First-principles data

r2SCAN predicts that a Na dopant on an Ag site in AgAuGa$_{2}$Se$_{4}$ (space group No. 82) (1-in-5 replacement) has a length of lattice vector a of 5.996 Å, a c of 11.05 Å, an average distance from the dopant site to its 4 nearest neighbors of 2.747 Å and a change in average atomic volume of 0.645 %.

r2SCAN predicts that a Cd dopant on an In site in AgInSn (space group No. 216) (1-in-8 replacement) has a length of lattice vector a of 6.655 Å, an average distance from the dopant site to its 4 nearest neighbors of 2.886 Å and a change in average atomic volume of -0.589 %.

r2SCAN predicts that ZrNbCAs (space group No. 164) has a length of lattice vector a of 3.396 Å, a c of 12.28 Å, a theoretical density of 7.342 g cm⁻³, an average nearest-neighbor distance of 2.387 Å and a minimum nearest-neighbour distance of 2.257 Å.

HSE06 predicts that a P dopant on an O site (site 2 of 4) in Ga$_{2}$GeO$_{5}$ (space group No. 58) (1-in-20 replacement) has a length of lattice vector a of 8.867 Å, a lattice parameter b of 8.098 Å, a c of 5.758 Å, an average distance from the dopant site to its 3 nearest neighbors of 2.373 Å and a change in average atomic volume of 4.623 %.

r2SCAN predicts that a Mn dopant on a Co site in CoPt$_{3}$ (space group No. 221) (1-in-8 replacement) has a length of lattice vector a of 3.876 Å, an average distance from the dopant site to its 12 nearest neighbors of 2.754 Å and a change in average atomic volume of 0.457 %.

PBEsol predicts that SrV$_{2}$P$_{4}$O$_{14}$ (space group No. 2) has a length of lattice vector a of 4.813 Å, a lattice parameter b of 7.117 Å and a c of 7.831 Å.

r2SCAN predicts that Ta$_{4}$CrRh (space group No. 10) has a length of lattice vector a of 4.452 Å, a lattice parameter b of 4.452 Å, a c of 5.400 Å, a theoretical density of 14.97 g cm⁻³, an average nearest-neighbor distance of 2.722 Å and a mean nearest-neighbour (NN) distance of tantalum for a coordination number of 8 of 2.786 Å.

HSE06 predicts that a Sn dopant on a Si site in bridgmanite (MgSiO$_{3}$) (12.5% Sn-doped) has a length of lattice vector a of 4.997 Å, a lattice parameter b of 7.008 Å, a c of 4.826 Å, an average distance from the dopant site to its 6 nearest neighbors of 1.989 Å and a change in average atomic volume of 4.536 %.

r2SCAN gives O substituting for P (next to 4 Cu and 3 Zr) in Zr2Cu2P3 (space group P-1) (1 in 12) a length of lattice vector a of 3.630 Å, a lattice parameter b of 6.926 Å, a c of 9.369 Å, an average distance from the dopant site to its 7 nearest neighbors of 2.552 Å and a change in average atomic volume of -0.668 %.

r2SCAN predicts that a F dopant on a S site (next to 3 Cr) in SrCuCrS$_{3}$ (space group No. 11) (16.7% F-doped) has a length of lattice vector a of 7.335 Å, a lattice parameter b of 3.851 Å, a c of 8.296 Å, an average distance from the dopant site to its 3 nearest neighbors of 2.320 Å and a change in average atomic volume of -2.390 %.

r2SCAN gives La$_{3}$SeO$_{3}$ (space group No. 148) a length of lattice vector a of 7.055 Å and a c of 21.39 Å.

r2SCAN gives a Bi dopant on a Cu site in delafossite LaCuO$_{2}$ (space group No. 166) (1-in-8 replacement) a length of lattice vector a of 3.849 Å, a c of 17.30 Å, an average distance from the dopant site to its 2 nearest neighbors of 2.257 Å and a change in average atomic volume of 2.254 %.

r2SCAN predicts that a Zn dopant on a Cd site in CdInSbSe (space group No. 160) (1-in-7 replacement) has a length of lattice vector a of 4.496 Å, a c of 21.73 Å, an average distance from the dopant site to its 4 nearest neighbors of 2.586 Å and a change in average atomic volume of -1.419 %.

HSE06 gives SrScCuTe$_{3}$ (space group No. 11) a length of lattice vector a of 8.807 Å, a lattice parameter b of 4.257 Å, a c of 9.600 Å, a theoretical density of 5.527 g cm⁻³, an average nearest-neighbor distance of 2.870 Å and a cell angle beta (conventional cell) of 104.8 degrees.

r²SCAN+D3(BJ) gives Mg$_{3}$Sn$_{5}$O$_{8}$ (space group No. 6) a length of lattice vector a of 4.405 Å, a lattice parameter b of 3.926 Å and a c of 14.12 Å.

r2SCAN predicts that ordered Hf$_{0.2}$Ti$_{0.8}$C (space group No. 12) has a length of lattice vector a of 10.31 Å, a lattice parameter b of 3.113 Å and a c of 7.617 Å.